Formula & Space group & System & Theory & Remark & Result \\
\hline
Sn2Si5C & Cm & - & PBEsol & without LO-TO splitting & top optical phonon 769 cm⁻¹ \\
LiCd2AlSe4 & I-4 & nickel at the aluminum position (Ni_Al), 1 out of 5 & r²SCAN+rVV10 & - & substitution energy 3.13 eV \\
trigonal silver fulminate (AgNCO) & - & zinc at the silver position (Zn_Ag), 1 out of 6 & r2SCAN & - & theoretical widest gap near the Fermi level 1.521 eV; theoretical gap between filled and empty levels 0.000 eV \\
Li2MnI5 & Cm & neutral I vacancy (site 1 of 4), 32-atom cell & r2SCAN & - & net spin moment of the cell 17 μB; largest spin moment on one atom 4.368 μB \\
C15 TaV2 & Fd-3m & Pb substituting for V, 1 in 16 & SG4 & - & density of states within about 0.4 eV of the Fermi level 0.917 states/eV per atom \\
BaIrGaO6 & P312 & (11-20) surface, 7.8 Å film & HSE06 & - & theoretical smallest direct gap 1.077 eV \\
A15 V3Pt & Pm-3n & Mo substituting for V, 1 in 24 & PBEsol & - & substitution energy 0.50 eV \\
YClBr2 & C2/m & Te substituting for Br, 1 in 16 & RS-DDH & - & theoretical gap between filled and empty levels 3.143 eV; net spin moment of the cell 1 μB; largest spin moment on one atom 0.638 μB \\
Mg2Cd3HgTe6 & P-4m2 & neutral Te vacancy (site 2 of 3), 24-atom cell, from the pure elements & PET-OMat-S (machine-learned potential) & - & defect formation energy 2.64 eV \\
ScHfIr2 & P4/mmm & (110) surface plane, 4.4 Å slab & optB88-vdW & doubtful: it includes the strain energy of another functional's geometry & surface energy 1.89 J/m² \\
Pt2NiZn & P4/mmm & copper at the nickel position (Cu_Ni), 1 out of 8 & r²SCAN+rVV10 & doubtful: it includes the strain energy of another functional's geometry & substitution energy -0.93 eV \\
Y4NbN5 & I4 & - & PET-OMat-S (machine-learned potential) & - & shear modulus (Hill average) 123.1 GPa; Young's modulus (Hill average) 298.6 GPa; elastic constant C11 353.8 GPa; elastic constant C12 90.51 GPa; elastic constant C13 83.65 GPa; elastic constant C33 339.2 GPa \\